{"formula": "Ti3VC3", "sg": "Cmcm", "xc": "DFT-PBEsol", "density of states within about 0.4 eV of the Fermi level [states/eV per atom]": 0.454, "shear modulus (Hill average) [GPa]": 137.4, "Young's modulus (Hill average) [GPa]": 341.4, "Poisson's ratio (Hill average)": 0.243, "longitudinal speed of sound in a polycrystal [km/s]": 8.964, "transverse speed of sound in a polycrystal [km/s]": 5.225}